orthorhombic CsClO₄ [Pnma, No. 62], conduction electrons by r2SCAN + spin-orbit coupling => S (900 K, doping 1e+18 cm⁻³) -560 μV K⁻¹, S (900 K, doping 1e+19 cm⁻³) -363 μV K⁻¹, S (900 K, doping 1e+20 cm⁻³) -177 μV K⁻¹
Cu3VO4 [I-42m], holes by r2SCAN + spin-orbit coupling (remark: The undoped crystal's own electrons and holes change the coefficient by 10 μV/K or more up to 10²⁰ per cm³ at 600 K and up to 10²⁰ at 900 K, and the second set's often at heavier doping and lower temperature too. Those values, of which some even have their sign reversed, hang on the gap, and on giving electrons and holes the same relaxation time. r2SCAN usually makes a gap too narrow. HSE06 gives these bands a gap of 1.79 eV) => S (900 K, doping 1e+18 cm⁻³) -209 μV K⁻¹, S (900 K, doping 1e+19 cm⁻³) -196 μV K⁻¹, S (900 K, doping 1e+20 cm⁻³) 80 μV K⁻¹, S (900 K, doping 1e+21 cm⁻³) 243 μV K⁻¹
rhombohedral BaNb₂O₃(PO₄)₂ [R3̄m, No. 166], holes in the valence band by HSE06 + spin-orbit coupling => S (900 K, doping 1e+18 cm⁻³) 825 μV K⁻¹, S (900 K, doping 1e+19 cm⁻³) 626 μV K⁻¹, S (900 K, doping 1e+20 cm⁻³) 428 μV K⁻¹, S (900 K, doping 1e+21 cm⁻³) 229 μV K⁻¹
rhombohedral SiAsSe₃ [R3̄, No. 148], holes in the valence band by r2SCAN + spin-orbit coupling => S (900 K, doping 1e+18 cm⁻³) 626 μV K⁻¹, S (900 K, doping 1e+19 cm⁻³) 430 μV K⁻¹, S (900 K, doping 1e+20 cm⁻³) 236 μV K⁻¹, S (900 K, doping 1e+21 cm⁻³) 76 μV K⁻¹
tetragonal Cd₂OTe [I4̄2d, No. 122], holes in the valence band by HSE06 + spin-orbit coupling => S (900 K, doping 1e+18 cm⁻³) -175 μV K⁻¹, S (900 K, doping 1e+19 cm⁻³) -16 μV K⁻¹, S (900 K, doping 1e+20 cm⁻³) 350 μV K⁻¹, S (900 K, doping 1e+21 cm⁻³) 175 μV K⁻¹
cubic LiTaO₃ [P2₁3, No. 198], holes in the valence band by HSE06 + spin-orbit coupling => S (900 K, doping 1e+18 cm⁻³) 887 μV K⁻¹, S (900 K, doping 1e+19 cm⁻³) 689 μV K⁻¹, S (900 K, doping 1e+20 cm⁻³) 490 μV K⁻¹, S (900 K, doping 1e+21 cm⁻³) 292 μV K⁻¹
rhombohedral CsSmS₂ [R3̄m, No. 166], conduction electrons by HSE06 => S (900 K, doping 1e+18 cm⁻³) -658 μV K⁻¹, S (900 K, doping 1e+19 cm⁻³) -460 μV K⁻¹, S (900 K, doping 1e+20 cm⁻³) -266 μV K⁻¹, S (900 K, doping 1e+21 cm⁻³) -101 μV K⁻¹
rhombohedral TlSmSe₂ [R3̄m, No. 166], conduction electrons by r2SCAN + spin-orbit coupling => S (900 K, doping 1e+18 cm⁻³) -749 μV K⁻¹, S (900 K, doping 1e+19 cm⁻³) -553 μV K⁻¹, S (900 K, doping 1e+20 cm⁻³) -355 μV K⁻¹, S (900 K, doping 1e+21 cm⁻³) -164 μV K⁻¹